Computed values

| compound | case | functional | remark | result |
|---|---|---|---|---|
| clean m-ZrO2(-111) | N atom (bonded to 2 N, and to Zr of the surface) of intact adsorbed benzotriazole, at a coverage of 0.75/nm² | r2SCAN ΔSCF on r2SCAN+rVV10 geometries | not checked against measurements | initial-state part of the N 1s shift (relative to N bonded to 2 N in gaseous benzotriazole) 2.18 eV |
| adsorbate-free Rh(111) | N atom (in C8H24N4Ta; bonded to 2 C and Ta; N-C 1.44 Å, N-Ta 2.06 Å) of reacted Ta(NMe2)5 (split into C8H24N4Ta (on Rh) and C2H6N (on Rh)), at a coverage of 1.01/nm² | r2SCAN ΔSCF on r2SCAN+rVV10 geometries | not checked against measurements; other products may be lower | initial-state part of the N 1s shift (relative to N bonded to 2 C and Ta in gaseous Ta(NMe2)5, a mean over 5 such atoms, after adding the adsorbate-free surface's work function) 1.78 eV |
| Si(100)-(2×1):H,OH with one of each on every dimer and all OH along the same edge of the row | N atom (in C12H33HfN4; bonded to 2 C and Hf; accepting an H bond from O; one of 3 alike) of reacted Hf(NEtMe)4 (turned into C12H33HfN4 (with H from the slab, on O)), at a coverage of 0.42/nm² | r2SCAN ΔSCF on r2SCAN+rVV10 geometries | not checked against measurements; the surface is metastable, as it has a lower form; other products may be lower | N 1s binding energy shift excluding final-state screening, with respect to N bonded to 2 C and Hf in gas-phase TEMAHf 0.35 eV |